TaNbO3F3 [R3m]
functional: r²SCAN
maximum on-site magnetic moment: 0.23 μB
spontaneous magnetization: 0.00 T
absolute value of the spin polarization at E_F: 0.00 %
energy of the lowest non-ferromagnetic order relative to the ferromagnetic state: -22 meV per magnetic atom

orthorhombic ordered Hf0.75Zr0.25B(001) slab [Pmm2, no. 25]
functional: r²SCAN
surface energy: 1.68 J/m2

trigonal TlBaPbBiAsF5 [P3m1, no. 156]
functional: HSE06 with spin-orbit coupling
Rashba contribution to the spin texture at the valence band edge (HSE06): 100 %

rhombohedral Ca2TeIBr [R3m, no. 160]
functional: r²SCAN+rVV10
formation energy per atom: -2.01 eV/atom

tetragonal La3RuN4F [I4/mcm, no. 140]
functional: r²SCAN+rVV10
magnetization M: 0.00 Bohr magnetons per atom

orthorhombic ErMnCo [Imma, no. 74], double counting: fixed, bands: r2scan, kelvin: 600, wavelength: 5000
functional: r²SCAN+DMFT at 600 K with a fixed double counting
remark: 4f levels left out
paramagnetic gap from the DMFT optics calculation: 0.0 eV
DMFT reflectance at 5000 nm: 83 %
optical absorption coefficient α at λ = 5000 nm (DMFT): 27.0 per μm
conductivity spectral weight from 0 to 0.5 eV in DMFT, normalised to its band-theory value: 86 %
α_sol (flat surface, DMFT): 37 %
DMFT-calculated visible light transmission (VLT) through a 10 nm metal layer: 22 %

Y15Bi4Mg5AsSe15 [R-3m]
functional: r²SCAN+rVV10
spectral bandwidth of optical hyperbolicity: 0.00 eV
CIE 1976 a,b chroma: 16
lightness L*: 43
a*: 6
b*: -15
smallest principal value of ħω_p: 2.84 eV

monoclinic ordered W0.5Mo0.5O2 [P21, no. 4]
functional: HSE06
magnetization M: 0.00 Bohr magnetons per atom

tetragonal Cu6Zn6Al [I4/mmm, no. 139]
functional: r²SCAN
mass density: 8.10 g/cc
E_hull (compound itself excluded from the hull): 29 meV atom⁻¹
cohesive energy E_c: 2.88 eV/atom
electronic density of states at the Fermi level N(E_F): 0.21 per eV per atom

orthorhombic Rb4NaLu3Ta2O12 [P21212, no. 18]
functional: HSE06, on the structure from r²SCANh, of the electrons alone, at long wavelengths
HSE06 refractive index: 1.763
HSE06-calculated refractive-index anisotropy Δn: 0.146

Sn2Se3 [P-3m1]
functional: r²SCAN+rVV10
atomic volume: 26.2 Å3/atom

Zn3Be2S5 [P21], (10-3) surface
functional: r²SCAN
surface energy: 0.54 J/m2

rhombohedral ordered Sb2Te2.5Se0.5 [R-3m, no. 166]
functional: HSE06
remark: without spin-orbit coupling
theoretical band gap: 0.38 eV

triclinic GaSnVO5 [P-1, no. 2], temperature: 300
functional: Boltzmann equation in the hybrid HSE06
remark: without scattering by spins
average lattice thermal conductivity at room temperature from the Boltzmann transport equation (HSE06): 18.21 W/(m·K)
phonon thermal conductivity κ_ph at room temperature in the direction of poorest heat conduction, calculated with HSE06: 7.60 W/(m·K)
lattice thermal conductivity anisotropy κ_max/κ_min at room temperature (HSE06): 4.4

rhombohedral CaSb2Te4 [R-3m, no. 166]
functional: strained cells' stresses (r²SCAN+rVV10)
P-wave modulus (AMSET input): 59 GPa

tetragonal AgZn2AlSe4 [I-42m, no. 121]
functional: r²SCAN
theoretical lowest direct bandgap: 1.66 eV